Simulation summary

gaseous Cr(CO)5(PH3)⁺, doublet, cation of: pentacarbonyl(phosphine)chromium / ωB97X-D3(BJ) / highest Hirshfeld spin population on one carbonyl ligand: 0.05 / integrated Hirshfeld spin density on the phosphine ligand: 0.02
gaseous Mo(CO)5(NMe3)⁺, doublet, cation of: pentacarbonyl(trimethylamine)molybdenum / ωB97X-D3(BJ) / highest Hirshfeld spin population on one carbonyl ligand: 0.11 / Hirshfeld spin population on the trimethylamine ligand: 0.03
gaseous Cr(CO)4(PF3)⁺, doublet, cation of: tetracarbonyl(trifluorophosphine)chromium / ωB97X-D3(BJ) (remark: a ground state's spin is unsure) / highest Hirshfeld spin population on one carbonyl ligand: 0.05 / trifluorophosphine ligand spin population (Hirshfeld): 0.01